Computed values

Ba2FeNbO6 (P4/mmm), under biaxial strain of -0.75% in the (001) plane / PBE / magnetic moment: 0.41 Bohr magnetons per atom
Cd3Mn2Te5 (R-3m), ferromagnetic / r2SCAN / magnetic moment: 0.96 Bohr magnetons per atom